[DFT-r2SCAN] Mg2Ir5GeB2 (space group No. 127): 5d-projected electron count per Ir site in the occupied bands = 8.1, EF-referenced center of mass of the occupied Ir 5d partial DOS = -3.63 eV, 4s-projected electron count per Ge site in the occupied bands = 1.3, EF-referenced center of mass of the occupied Ge 4s partial DOS = -10.64 eV, 4p-projected electron count per Ge site in the occupied bands = 2.9, EF-referenced center of mass of the occupied Ge 4p partial DOS = -5.34 eV
[r²SCAN+rVV10] In3SnTe4 (space group I4/mmm): 5s-projected electron count per In site in the occupied bands = 1.5, EF-referenced center of mass of the occupied In 5s partial DOS = -4.75 eV, 5p-projected electron count per In site in the occupied bands = 1.6, 5s-projected electron count per Sn site in the occupied bands = 1.8, EF-referenced center of mass of the occupied Sn 5s partial DOS = -6.41 eV, 5p-projected electron count per Sn site in the occupied bands = 2.0
[r²SCAN+U] CuFeCrO4 (space group P4122): 3d-projected electron count per Cu site in the occupied bands = 9.2, copper 3d band centre (filled states only, valence band top at zero) = -3.78 eV, 3d-projected electron count per Fe site in the occupied bands = 5.6, iron 3d band centre (filled states only, valence band top at zero) = -6.33 eV, 3d-projected electron count per Cr site in the occupied bands = 4.1, chromium 3d band centre (filled states only, valence band top at zero) = -2.35 eV
[DFT-r2SCAN] CoRh2Pt5 (space group No. 69): 3d-projected electron count per Co site in the occupied bands = 7.5, EF-referenced center of mass of the occupied Co 3d partial DOS = -2.70 eV, 4d-projected electron count per Rh site in the occupied bands = 8.2, EF-referenced center of mass of the occupied Rh 4d partial DOS = -2.74 eV, 5d-projected electron count per Pt site in the occupied bands = 8.9, EF-referenced center of mass of the occupied Pt 5d partial DOS = -3.65 eV